We ran PBEsol+D3(BJ) on Cd3SSe2 in No. 119 and found that its computed band gap is 0.67 eV.
We ran HSE on K2NiF4-type Rb2MgF4 (+1% [100] uniaxial strain) and found that its computed smallest direct gap is 8.570 eV, its energy relative to the unstrained cell is 0.333 meV/atom and its uniaxial stress, positive in tension is 0.636 GPa.